Formula, Symmetry, System, Method, Result
Ga4PAs3, "Pm, monoclinic", at 1 gigapascals, DFT-PBEsol, longest As bond length in the first coordination shell 2.450 Å; volume change -1.321 %
SbTaP2I2, "P-6m2, hexagonal", at 0.5 gigapascals, PBE+D3(BJ), electronic density of states near the Fermi level (within about 0.2 eV) 0.436 states/eV per atom